Simulation summary

## InCuNi$_4$ (F-43m), In$_{Ni}^{×}$ defect, supercell of 24 atoms
HISS results
remark: not the ground state; doubtful
density of states within about 0.4 eV of the Fermi level: 0.507 states/eV per atom

## InPt$_5$Ge (P4/mmm)
PBEsol results
density of states within about 0.4 eV of the Fermi level: 0.473 states/eV per atom